First-principles data

According to PBE+D3(BJ), Mo2Nb2SSe7 (P3m1) (under biaxial strain of +1% in the (0001) plane, other dimensions fixed) has an energy relative to the unstrained cell of 2.403 meV/atom and a mean in-plane stress, positive in tension of 2.062 GPa.
At the DFT (PBE) level, TiZrPbCaO6 (Pm) (biaxially strained by +2% in the (010) plane) (remark: doubtful) shows a mean electron mass of 1.05 electron masses.